Computed values

monoclinic C6N6O3 (P2_1), +1.5% biaxial strain in the (001) plane by r²SCAN+D3(BJ) (remark: doubtful: the cell may not be fully relaxed) => me* 2.68 m_0
monoclinic NbP2 (C2/m), -1% biaxial strain in the (010) plane by DFT-r2SCAN => strain-induced change in total energy 4.125 meV/atom, average in-plane stress (tensile positive) -4.164 GPa
NiAs-type TeTi (P6_3/mmc) by BEEF-vdW => electronic density of states near the Fermi level (within about 0.2 eV) 0.771 states/eV per atom, mean Fermi velocity ⟨vF⟩ 1.988 10⁵ m/s
Ba6SnSiO2 (P4/mmm) by SevenNet-l3i5 (machine-learned potential) (remark: without LO-TO splitting) => ω_max(Γ) 233 cm^-1
tetragonal BeGa2N4Si (I-42m) by DFT-r2SCAN => compression modulus 213 GPa
trigonal AsGa2In4P5 (P3m1) by WC (remark: doubtful: the gap is so narrow that the bands may be crossed or inverted) => theoretical smallest direct gap 0.043 eV
VNi2Si3 (P-4m2) by DFT (LDA) => theoretical electronic band gap 0.00 eV
orthorhombic Cu2Gd (Imma), +3% biaxial strain in the (001) plane by HSEsol => electronic density of states near the Fermi level (within about 0.2 eV) 0.540 states/eV per atom, spin polarization near the Fermi level 9.96 %, maximum spin magnetic moment on a single atom 7.171 μB
monoclinic AsH4K (C2), on the lattice of RbAsH4 by DFT-HSE06 => theoretical smallest direct gap 3.238 eV
hexagonal Ge2Hf3SiZr3 (P-62m) by DFT-r2SCAN => cell volume per atom 19.7 Å³/atom
orthorhombic CrPd3Rh5 (Imm2) by DFT-PBEsol => cell volume per atom 13.6 Å³/atom
rhombohedral CdO3Sn (R32), R3 order with 75% unlike pairs by DFT-r2SCAN => calculated density 7.191 g cm⁻³, average nearest-neighbor distance ⟨dNN⟩ 2.106 Å [lab value: CdO3Sn (perovskite type, Pnma): density = 7.615 g/cm³ (X-ray cell volume)]